DFT results

ionizing collision of an electron with a free TaCl2Br3 molecule producing TaCl2Br2 + Br⁺ + 2e / ωB97M-V//ωB97X-D3(BJ) (remark: not checked against measurements) / 0 K thermochemical limit for the reaction: 14.39 eV